Pb3Sn2S4Se (space group No. 160), +1.6% (0001) biaxial strain by LDA → strain energy 3.417 meV per atom, half-trace of the in-plane stress tensor (compression negative) 1.405 GPa
Mg2CdZnO4 (space group No. 121), +2.4% (001) biaxial strain by rev-vdW-DF2 → strain energy 3.305 meV per atom, half-trace of the in-plane stress tensor (compression negative) 1.640 GPa
Ta2NiIrPt2Zn2 (space group No. 21), +1.6% (001) biaxial strain by CHGNet 0.3.0 (machine-learned potential) → strain energy 4.270 meV per atom, half-trace of the in-plane stress tensor (compression negative) 2.928 GPa
In2GaAlN4 (space group No. 111), -3% (001) biaxial strain, out-of-plane dimension fixed by MS-B86bl → strain energy 28.22 meV per atom, half-trace of the in-plane stress tensor (compression negative) -11.46 GPa
In3GaSe4 (space group No. 160), +3% (0001) biaxial strain by rVV10 → strain energy 11.29 meV per atom, half-trace of the in-plane stress tensor (compression negative) 1.961 GPa
Pb2SnS2Te (space group No. 164), [0001] axis strained uniaxially by +2.4% by r²SCAN → strain energy 2.508 meV per atom, applied uniaxial stress (σ > 0 for tension) 1.216 GPa
orthorhombic Cu2GeSe3 (space group Imm2), +1% biaxial strain in the (010) plane by HSE → strain energy 1.631 meV per atom, half-trace of the in-plane stress tensor (compression negative) 1.178 GPa
sinoite (Si2N2O), +4.5% (001) biaxial strain, out-of-plane dimension fixed by GGA-PBEsol → strain energy 57.51 meV per atom, half-trace of the in-plane stress tensor (compression negative) 16.85 GPa
rhombohedral Bi2Se3 (space group No. 166), uniaxially strained by +2.4% along [11-20], zero transverse strain by r2SCAN+D3(BJ) → strain energy 4.260 meV per atom, applied uniaxial stress (σ > 0 for tension) 1.926 GPa
Th2N2Se (space group No. 164), uniaxially strained by +2% along [1-100], zero transverse strain by LAK → strain energy 4.608 meV per atom, applied uniaxial stress (σ > 0 for tension) 3.584 GPa
B1 CdSe, -2.4% (110) biaxial strain by PET-MAD-S 1.6 (machine-learned potential) → strain energy 9.744 meV per atom, half-trace of the in-plane stress tensor (compression negative) -2.869 GPa
MnFe2ZnN (space group No. 123), +1% (110) biaxial strain by PET-OMat-S (machine-learned potential) → strain energy 1.239 meV per atom, half-trace of the in-plane stress tensor (compression negative) 1.807 GPa
InGa4P5 (space group R3m), +2% uniaxial strain along [0001], other dimensions held by GFN1-xTB (tight binding) → strain energy 3.927 meV per atom, applied uniaxial stress (σ > 0 for tension) 2.673 GPa
pyrite-type SiN2, +1.2% (001) biaxial strain by MACE-MPA-0 (machine-learned potential) → strain energy 3.836 meV per atom, half-trace of the in-plane stress tensor (compression negative) 6.608 GPa
PbGe2Te3 (space group No. 8), +1% (001) biaxial strain by SevenNet-0 (machine-learned potential) (remark: doubtful: it relaxed to a cell whose proportions differ from the given one's by over 8%) → strain energy 0.861 meV per atom, half-trace of the in-plane stress tensor (compression negative) 0.398 GPa
Cd2Hg4STe5 (space group P3m1), +0.5% uniaxial strain along [1-100] by r2SCAN+SOC → strain energy 0.098 meV per atom, applied uniaxial stress (σ > 0 for tension) 0.188 GPa
KLi2SbS4 (space group No. 121), shear strain of +3% between the [110] and [001] directions by r²SCAN → strain energy 1.093 meV per atom, shear component of the stress tensor 0.480 GPa
Sr2AlAsO6 (space group No. 225), [111] axis strained uniaxially by +1% by PET-OMat-S (machine-learned potential) → strain energy 1.160 meV per atom, applied uniaxial stress (σ > 0 for tension) 3.329 GPa
BaCdOPo (space group No. 186), +2.25% (10-10) biaxial strain, out-of-plane dimension fixed by PET-MAD-S 1.6 (machine-learned potential) → strain energy 8.326 meV per atom, half-trace of the in-plane stress tensor (compression negative) 1.923 GPa
ferroelectric LiTaO3 (space group R3c), -1.6% biaxial strain in the (10-10) plane by GGA-PBEsol → strain energy 5.036 meV per atom, half-trace of the in-plane stress tensor (compression negative) -4.850 GPa
Ra2AuInO4 (space group No. 123), +1.5% (110) biaxial strain, out-of-plane dimension fixed by r2SCAN+D3(BJ) → strain energy 5.773 meV per atom, half-trace of the in-plane stress tensor (compression negative) 3.146 GPa
Na3TeF (space group No. 221), -1.6% (001) biaxial strain by r²SCAN → strain energy 2.512 meV per atom, half-trace of the in-plane stress tensor (compression negative) -1.280 GPa
Hf2RuCu (space group No. 225), [110] axis strained uniaxially by +0.8% by PET-OMAD-S (machine-learned potential) → strain energy 0.448 meV per atom, applied uniaxial stress (σ > 0 for tension) 1.074 GPa
Al4GaN5 (space group No. 71), -3.6% (001) biaxial strain, out-of-plane dimension fixed by r2SCAN+D4 → strain energy 54.11 meV per atom, half-trace of the in-plane stress tensor (compression negative) -31.06 GPa